DFT results

| compound | symmetry | theory | result |
|---|---|---|---|
| Ga2PdRhSc4 | R-3m | r2SCAN | distance between the nearest scandium and rhodium atoms 2.82 Å; distance between the nearest scandium and gallium atoms 2.85 Å; distance between the nearest scandium and palladium atoms 2.87 Å |
| CdCe2Cs2S6 | C2/m | r2SCAN+rVV10 | distance between the nearest cerium and sulfur atoms 2.72 Å; distance between the nearest cadmium and sulfur atoms 2.74 Å; distance between the nearest cesium and sulfur atoms 3.47 Å |
| Sc2Co3Pt | P63/mmc | r2SCAN | nearest-neighbour spacing d(Co–Co) 2.36 Å; distance between the nearest cobalt and platinum atoms 2.61 Å; distance between the nearest scandium and cobalt atoms 2.85 Å |
| C2H5N5 | P21/c | r2SCAN+rVV10 | distance between the nearest hydrogen and nitrogen atoms 1.02 Å; distance between the nearest carbon and hydrogen atoms 1.08 Å; distance between the nearest carbon and nitrogen atoms 1.30 Å |
| K2Mo2O5(SeO3)2 | Pnma | r2SCAN | distance between the nearest selenium and oxygen atoms 1.69 Å; distance between the nearest molybdenum and oxygen atoms 1.71 Å; distance between the nearest potassium and oxygen atoms 2.67 Å |
| Cd2Ba3Li2As4 | P-3m1 | r2SCAN+rVV10 | distance between the nearest lithium and arsenic atoms 2.63 Å; distance between the nearest cadmium and arsenic atoms 2.76 Å; distance between the nearest barium and arsenic atoms 3.31 Å |
| AlV3C | Pnma | r2SCAN | distance between the nearest vanadium and carbon atoms 1.97 Å; distance between the nearest vanadium and aluminum atoms 2.65 Å |
| Mg7Y | Fm-3m | r2SCAN | nearest-neighbour spacing d(Mg–Mg) 3.26 Å; distance between the nearest yttrium and magnesium atoms 3.26 Å |
| RbNpO11N3 | R-3c | r2SCAN+U | distance between the nearest nitrogen and oxygen atoms 1.21 Å; distance between the nearest neptunium and oxygen atoms 1.74 Å; distance between the nearest rubidium and oxygen atoms 2.97 Å |
| YScCu2 | P4/mmm | r2SCAN | distance between the nearest scandium and copper atoms 2.78 Å; distance between the nearest yttrium and copper atoms 3.03 Å |
| SnPt4Sc5 | P4/mmm | r2SCAN | distance between the nearest scandium and platinum atoms 2.83 Å; distance between the nearest scandium and tin atoms 3.19 Å |
| Ni2Co3Cr | C2/m | r2SCAN | nearest-neighbour spacing d(Co–Co) 2.41 Å; nearest-neighbour spacing d(Ni–Ni) 2.44 Å; distance between the nearest chromium and nickel atoms 2.45 Å |
| C14H16Cu2I2N2S | P-1 | r2SCAN+rVV10 | distance between the nearest hydrogen and carbon atoms 1.08 Å; distance between the nearest nitrogen and carbon atoms 1.35 Å; distance between the nearest carbon and sulfur atoms 1.82 Å; distance between the nearest nitrogen and copper atoms 2.01 Å; distance between the nearest copper and iodine atoms 2.58 Å |
| SnGa5 | Cmmm | r2SCAN | nearest-neighbour spacing d(Ga–Ga) 2.74 Å; distance between the nearest gallium and tin atoms 3.02 Å |
| CaOHI | C2/m | r2SCAN+rVV10 | distance between the nearest oxygen and hydrogen atoms 0.97 Å; distance between the nearest calcium and oxygen atoms 2.32 Å; distance between the nearest hydrogen and iodine atoms 2.94 Å |
| C14H10CdN6Zn | Cccm | r2SCAN+rVV10 | distance between the nearest carbon and hydrogen atoms 1.08 Å; distance between the nearest carbon and nitrogen atoms 1.16 Å; distance between the nearest zinc and carbon atoms 1.99 Å; distance between the nearest cadmium and nitrogen atoms 2.33 Å |